* NbW(010) slab (Amm2, orthorhombic), 9.6-Å-thick slab: HSE06 work function 3.91 eV
* IrO2 (Pa-3), Ti substituting for Ir, 1 in 16: PBEsol+DMFT largest lasting moment of a d shell in the paramagnet 0.020 μB, largest instantaneous moment of a d shell 1.147 μB